Ca6In5Ge (Cmmm, No. 65) was studied in r²SCAN, where its atomic volume equals 27 Å³/atom.
Within r²SCAN, La8RuAu2C (P-1, No. 2) is found to have an average partial charge on lanthanum by Bader partitioning of 0.92 e, an average partial charge on ruthenium by Bader partitioning of -1.86 e, an average partial charge on gold by Bader partitioning of -1.75 e and an average partial charge on carbon by Bader partitioning of -1.99 e.
CuAl2Br8 (C2/m, No. 12) was studied in r2SCAN+U+rVV10, where its ⟨V_Bader⟩(Cu) equals 12.1 Å3, its ⟨V_Bader⟩(Al) equals 5.4 Å3 and its ⟨V_Bader⟩(Br) equals 38.5 Å3.
Sr4MnN4 (Pnma) was studied in r²SCAN, where its ⟨V_Bader⟩(Sr) equals 19.4 Å3, its ⟨V_Bader⟩(Mn) equals 14.9 Å3 and its ⟨V_Bader⟩(N) equals 20.6 Å3.
Y6Sc2Mg (P42/mnm, No. 136) was studied in r²SCAN, where its atomic volume equals 30 Å³/atom.
Pd5AuIn6 (Cmmm, No. 65) was studied in r²SCAN, where its reflectance at a wavelength of 450 nm equals 52 %, its reflectance at a wavelength of 550 nm equals 56 %, its reflectance at a wavelength of 633 nm equals 59 % and its reflectance at a wavelength of 650 nm equals 60 %.
Sr2IrPd3Sn4 (P-4m2, No. 115) was studied in r²SCAN, where its atomic volume equals 23 Å³/atom.
Sr3Sc2O5Cl2 (I4/mmm, No. 139) was studied in HSE, where its calculated bandgap energy equals 5.8 eV.
Within r2SCAN+rVV10, KPbBiCl6 (P-31c) is found to have a magnitude of the Cl quadrupole coupling constant of 14.7 MHz and a maximum chlorine nuclear quadrupole resonance (NQR) frequency of 8.40 MHz.
Within r2SCAN+rVV10, C10H6Cu2N4 (C2/c, No. 15) is found to have an energy above hull (E_hull) of 284 meV atom⁻¹, a cohesive energy of 5.25 eV atom⁻¹ and a volumetric mass density of 2.09 g/cm³.
Sc6Ir5Pd (Cmmm, No. 65) was studied in r²SCAN, where its ⟨V_Bader⟩(Sc) equals 9.6 Å3, its ⟨V_Bader⟩(Ir) equals 24.4 Å3 and its ⟨V_Bader⟩(Pd) equals 21.1 Å3.
MnGeSe3 (R-3, No. 148) was studied in r2SCAN+rVV10, where its μ_0M_s equals 0.41 T and its spin polarization of the density of states at the Fermi level equals 100 %.
Sc2TiS4 (C2/m) was studied in r²SCAN, where its effective mass m_n* for electrons 17° away from [10−1] equals 1.3 m_e, its conduction-band effective mass along b equals 1.9 m_e and its electron mass in a direction 25° away from the perpendicular to the b–c plane equals 2.0 m_e.
K6H2ClF3 (C2/m, No. 12) was studied in r²SCAN, where its hole effective mass along the b axis equals 2.9 m_e.
BaPt2Ga (P63/mmc) was studied in r²SCAN, where its ⟨V_Bader⟩(Ba) equals 27.7 Å3, its ⟨V_Bader⟩(Pt) equals 25.4 Å3 and its ⟨V_Bader⟩(Ga) equals 16.6 Å3.
Y2Ni4Al3 (Cmce, No. 64) was studied in r²SCAN, where its principal EFG component V_zz at the Y site equals 3.69 ×10²¹ V/m² and its asymmetry parameter of the electric field gradient at Y equals 0.64.
Zr3FeZn2 (P4/mmm, No. 123) was studied in r²SCAN, where its formation energy per atom equals -0.2 eV atom⁻¹.
ScMnZn17 (R3m, No. 160) was studied in r²SCAN, where its shortest Zn–Zn bond length equals 2.46 Å, its d_NN(Mn–Zn) equals 2.85 Å and its d_NN(Sc–Zn) equals 3.05 Å.
Within r²SCAN, Cu5AsSe6 (C2/m, No. 12) is found to have an atomic volume of 18 Å³/atom.
KPrP4O12 (P21, No. 4) was studied in r²SCAN, where its C46 equals -3.1 GPa.
Within r²SCAN, MgRh14Cu (P4/mmm, No. 123) is found to have a shortest Rh–Rh bond length of 2.66 Å, a d_NN(Mg–Rh) of 2.69 Å and a d_NN(Rh–Cu) of 2.69 Å.
Tl4Bi2S5 (Pnma, No. 62) was studied in HSE, where its calculated smallest direct gap equals 1.48 eV, its calculated band gap including spin-orbit coupling equals 1.08 eV and its calculated spin-orbit-corrected direct band-gap energy equals 1.15 eV.
SrCaZn2F8 (I-4) was studied in r²SCAN, where its atomic volume equals 14 Å³/atom.
Within r²SCAN, TlIO2F2 (Pca21, No. 29) is found to have an average partial charge on thallium by Bader partitioning of 0.89 e, an average partial charge on iodine by Bader partitioning of 2.81 e, an average partial charge on oxygen by Bader partitioning of -1.12 e and an average partial charge on fluorine by Bader partitioning of -0.73 e.
Pd5B (Cm, No. 8) was studied in r²SCAN, where its average partial charge on palladium by Bader partitioning equals -0.07 e and its average partial charge on boron by Bader partitioning equals 0.37 e.
Within r2SCAN+U, Ba2ScWO6 (C2/m, No. 12) is found to have a magnitude of the W spin magnetic moment with spin-orbit coupling of 0.38 μB.
Y6TcI10 (P-1, No. 2) was studied in r2SCAN+rVV10, where its magnitude of the Y spin magnetic moment with spin-orbit coupling equals 0.15 μB and its magnitude of the Tc spin magnetic moment with spin-orbit coupling equals 0.24 μB.
Ca2Al3O6F (P-1, No. 2) was studied in r²SCAN, where its effective mass m_n* for electrons 3° away from [01−1] equals 0.46 m_e, its effective mass m_n* for electrons 17° away from [011] equals 0.47 m_e and its effective electron mass at 8° to the a direction equals 0.49 m_e.
Within r²SCAN, Tb2Ni3B6 (Cmmm, No. 65) is found to have an average partial charge on terbium by Bader partitioning of 1.70 e, an average partial charge on nickel by Bader partitioning of -0.12 e and an average partial charge on boron by Bader partitioning of -0.51 e.
C8H6Br2Cl2CuN4 (P21/c, No. 14) was studied in r2SCAN+rVV10, where its electron band mass equals 8.20 m_e.
Within r²SCAN, Sr2CuAl2 (Immm) is found to have a calculated bandgap energy of 0.0 eV.
Within r²SCAN, SrCaYBiO6 (P-1, No. 2) is found to have an O 2p PDOS per atom integrated over occupied states of 5.1 and a band center ε_2p − E_VBM of occupied O states of -1.27 eV.